{"compound": "RbNdP4O12", "space_group": "C2/c", "method": "HSE06", "remark": "4f levels left out", "calculated direct gap Eg^dir [eV]": 7.41}
{"compound": "LiLa(CO3)2", "space_group": "C2/c", "method": "HSE06", "calculated direct gap Eg^dir [eV]": 7.00, "calculated energy gap including spin-orbit interaction [eV]": 6.89}
{"compound": "RbHg2BSe4", "space_group": "I222", "method": "HSE06", "calculated direct gap Eg^dir [eV]": 1.52, "calculated energy gap including spin-orbit interaction [eV]": 1.40, "calculated min. direct gap (incl. SOC) [eV]": 1.48}
{"compound": "NiPd3S4", "space_group": "P4_2/m", "method": "HSE06", "calculated direct gap Eg^dir [eV]": 1.36, "calculated energy gap including spin-orbit interaction [eV]": 1.05}
{"compound": "RbTl2Rh3F12", "space_group": "R-3m", "method": "HSE06", "calculated direct gap Eg^dir [eV]": 3.24, "calculated energy gap including spin-orbit interaction [eV]": 3.13, "calculated min. direct gap (incl. SOC) [eV]": 3.13}
{"compound": "C12H14I2N2", "space_group": "P2_1/c", "method": "HSE06", "calculated direct gap Eg^dir [eV]": 1.96, "calculated energy gap including spin-orbit interaction [eV]": 1.73, "calculated min. direct gap (incl. SOC) [eV]": 1.76}
{"compound": "La6Al2GeS14", "space_group": "P3", "method": "HSE06", "calculated direct gap Eg^dir [eV]": 3.14, "calculated energy gap including spin-orbit interaction [eV]": 2.93}
{"compound": "BiMn2O2(AsO4)", "space_group": "Pnma", "method": "HSE06", "calculated direct gap Eg^dir [eV]": 3.23, "calculated energy gap including spin-orbit interaction [eV]": 2.85}
{"compound": "MgP", "space_group": "P4_2/mnm", "method": "HSE06", "calculated direct gap Eg^dir [eV]": 2.10, "calculated energy gap including spin-orbit interaction [eV]": 1.34}
{"compound": "NaMgCuH4", "space_group": "P21/m", "method": "HSE06", "calculated direct gap Eg^dir [eV]": 3.99, "calculated energy gap including spin-orbit interaction [eV]": 3.62}
{"compound": "KNaFeCl4", "space_group": "P2_1", "method": "HSE06", "calculated direct gap Eg^dir [eV]": 3.76}
{"compound": "GaVO3", "space_group": "P21/m", "method": "HSE06", "calculated direct gap Eg^dir [eV]": 3.43}